{"formula": "the gas-phase reaction CHI3 → CHI2 + I", "xc": "PBE0-D3(BJ)", "reactant C-I distance to the leaving group [Å]": 2.129, "sum of Wiberg-Mayer bond orders to the leaving ligand": 0.99, "relaxed force constant (1/compliance constant) of the scissile bond [N/m]": 197, "Σq_Bader over the atoms of the leaving ligand, reactant state [e]": 0.13, "vertical bond dissociation energy, electronic energy only [kJ mol⁻¹]": 241}